| Crystal | Case | Functional | Remark | Result |
|---|---|---|---|---|
| reaction of surface-bound MoF₂ with one hydrogen adatom that leaves MoF and HF adsorbed on the Mo/N-terminated (001) face of beta-phase Mo₂N | - | optB88-vdW//rev-vdW-DF2 | this method puts whole depositions too far uphill | ΔE_rxn (species adsorbed separately) 1.75 eV |
| surface reaction CH₃NCH_ads → CH₃N_ads + CH_ads on Al₃Ti(110), Al termination | - | rev-vdW-DF2 | not checked against measurements | ΔE_rxn (species adsorbed separately) -0.99 eV |
| surface step NH* + O* → OH* + N* over Ni/Si-terminated NiSi(111) | - | r²SCAN+rVV10//rev-vdW-DF2 | not checked against measurements | ΔE_rxn (species adsorbed separately) 0.74 eV |
| surface reaction SiH₂OH_ads → SiHOH_ads + H_ads on single-crystal Mo(111) | - | RPBE//rev-vdW-DF2 | not checked against measurements | ΔE_rxn (species adsorbed separately) -0.18 eV |
| β-Si₃N₄(0001) substrate with reactive-site densities of 6.0 NH₂/nm² and 6.0 NH/nm² | reaction N-H* + B2H6 → N-B2H5* + H2 (first ligand exchange), 1.50 nm² surface cell | RPBE//r²SCAN+rVV10 | not checked against measurements; other bonds change too | ΔE_rxn from the separated reactants to the separated products -0.30 eV; reaction energy from separated reactants to adsorbed products, before desorption -0.29 eV; desorption energy of the gas-phase product -0.01 eV |
| the reaction CH2CH* → CH2* + CH* on Si-terminated NbSi2(10-12) | - | RPBE//rev-vdW-DF2 | not checked against measurements | ΔE_rxn (species adsorbed separately) -0.14 eV |
| reaction Ta((CH3)3CN)* → Ta(CH3C(CH2)(CH3)N)* + H* on Al-terminated Al3Ta(110) | - | RPBE//rev-vdW-DF2 | this method puts whole depositions too far uphill | ΔE_rxn (species adsorbed separately) 0.74 eV |
| Ru(0001) with 1.0×10¹⁴ Br/cm² on its terrace | etch step *Ru + *Br → RuBr(g) (the Ru is an adatom, and takes Br from the terrace), 1.01 nm² surface cell | RPBE//r²SCAN+rVV10 | not checked against measurements | reaction energy to the adsorbed product in its most stable configuration found -0.16 eV |
| amorphous Al₂O₃ with 7.2 OH/nm² | reaction O-H* + MoO2Cl2 → O-MoO2Cl* + HCl at a full inhibitor layer of pyrrole (bound by pyrrole + OH* → C4H4N* + H2O; 2.7 per nm²), less one molecule per cell,, 1.11 nm² supercell | optB88-vdW//r²SCAN+rVV10 | not checked against measurements; one patch of a glass that a learned potential made; the slab has a lower form | ΔE, separated reactants → adsorbed products -0.75 eV; ΔE_rxn (separated reactants → separated products) -0.18 eV |
| bare W(110) | reaction HfI4 → HfI4* (between the inhibitors) at a full inhibitor layer of (dimethylamino)trimethylsilane (bound by SiMe3(NMe2) → SiC5H14N* + ½ H2; 2.0 per nm²), 1.48 nm² cell | r²SCAN+rVV10 | not checked against measurements; other bonds change too; the inhibitors move aside, over an unknown barrier | ΔE, separated reactants → adsorbed products -2.93 eV |
| amorphous HfO2 with 6.7 OH per nm² | reaction O-H* + Hf(NMe2)4 → O-Hf(NMe2)3* + HNMe2 (Hf(NMe2)4 = tetrakis(dimethylamido)hafnium) at a full inhibitor layer of aniline (bound by aniline + OH* → C6H6N* + H2O; 4.2 per nm²), less one molecule per cell,, 1.19 nm² cell | rev-vdW-DF2//r²SCAN+rVV10 | not checked against measurements; a surface atom is drawn up, over an unknown barrier; one patch of a glass that a learned potential made | ΔE, separated reactants → adsorbed products -0.52 eV; ΔE_rxn (separated reactants → separated products) -0.10 eV |
| fragmentation of adsorbed SiI₂CH₃ into CH₃ and SiI₂ adspecies on Si-terminated TiSi₂(111), Strukturbericht C54 | - | rev-vdW-DF2 | not checked against measurements | ΔE_rxn (species adsorbed separately) 0.32 eV |
| splitting of HCOOH* into co-products HCO* and OH* on the (0001) face of cobalt | - | rev-vdW-DF2 | not checked against measurements | ΔE_rxn (species adsorbed separately) -0.39 eV |
| amorphous phase of CaMgSi₂O₆ | reaction Ca-O + H2O → Ca-OH + H-O of one molecule with one Ca-O bond, one representative bond of length 2.27 Å between the attacked Ca (bound to 6 O) and the departing O (bound to 1 Si and 2 Ca, at 117° and 135° to the bond) | r²SCAN on r²SCAN+rVV10 geometries | the same calculation in r2SCAN+rVV10 missed its lab check on reaction energies; a learned potential made the glass; other bonds change too; the search is unsure in glasses with a metal; the attacked bond doesn't fully break | ΔEr with respect to the isolated gas molecule and the empty glass host (exothermic if < 0) 0.66 eV |
| dissociation of Ti(CH₃CH(CH₂)CH₃)F₃* into TiF₃* and CH₃CH(CH₂)CH₃* on Al-terminated γ-TiAl(110) | - | optB88-vdW//rev-vdW-DF2 | this method puts whole depositions too far uphill | ΔE_rxn (species adsorbed separately) 0.62 eV |
| elementary step *Ir(hfac)(CO) → *Ir(CO) + *hfac over Ir(211) | hfac: hexafluoroacetylacetonate | rev-vdW-DF2 | this method puts whole depositions too far uphill | ΔE_rxn (species adsorbed separately) -0.36 eV |